Simulation summary

SevenNet-0 (machine-learned potential) run on ZrTiTeSe3, sheet finished: energy of mixing from ZrTiSe4 and ZrTiTe4 as such sheets = -24.83 meV/atom
LDA run on Zr2Ti2TeSe7, sheet finished: energy of mixing from ZrTiSe4 and ZrTiTe4 as such sheets = -4.325 meV/atom